{"formula": "amorphous Si2N2O with 1.7 NH2, 3.4 OH and 3.4 NH per nm²", "case": "etch step (*NH)(*O)Si(OH)2 + H2O(g) → (*O)Si(OH)3 + *NH2 (H2O breaking the Si-N back bond, with a neighbouring group of the surface as the proton's relay; once the site has reacted with 1 H2O), at the Si that starts bonded to O at 1.62, O at 1.63, O at 1.66 and N at 1.71 Å, whose 1.71 Å bond breaks, 1.18 nm² cell", "xc": "rev-vdW-DF2//r2SCAN+rVV10", "remark": "not checked against measurements; one patch of a glass that a learned potential made; one site of one small amorphous model; the surface is metastable, as it has a lower form", "adsorption energy E_ads before reaction (negative = exothermic) [eV]": -0.73, "reaction energy from separated reactants to product at the most favorable site found [eV]": 0.74}
{"formula": "H-terminated 4H-SiC(0001) (one H per surface Si atom)", "case": "etch step (*C)SiF3 + HF(g) → *CH + SiF4(g) (HF breaking the last Si-C back bond; once the site has reacted with 2 HF), A_cell = 0.98 nm²", "xc": "rev-vdW-DF2//r2SCAN+rVV10", "remark": "not checked against measurements; on the hexagonally stacked one of this polytype's two terraces", "adsorption energy E_ads before reaction (negative = exothermic) [eV]": -0.20}
{"formula": "Ge(100)-(2×1), with one Br on each dimer atom", "case": "etch step (*Ge)2(*GeBr)GeBr + MeOH(g) → (*Ge)2(*GeBr)Ge(OCH3) + HBr(g) (MeOH replacing Br), 1.28 nm² cell", "xc": "HSE06-D3(BJ)//r2SCAN+rVV10 with a ωB97M-V cluster correction", "remark": "not checked against measurements", "adsorption energy E_ads before reaction (negative = exothermic) [eV]": -0.21, "ΣE(isolated products) − ΣE(isolated reactants) [eV]": 0.71, "energy change on forming the adsorbed products from the separated reactants [eV]": 0.45, "E_des of the gaseous product [eV]": 0.26}
{"formula": "m-HfO₂(001), clean surface", "case": "etch step PF3(g) → F (on 2 Hf) + PF2 (on 1 Hf and 1 O), with the surface's Hf-O parted (PF3 breaking its P-F bond), 1.06 nm² slab cell", "xc": "RPBE//r2SCAN+rVV10", "remark": "not checked against measurements; the surface is metastable, as it has a lower form", "E_ads before reaction (negative = bound) [eV]": 0.15, "reaction energy with the separated reactants as the zero of energy [eV]": -1.89}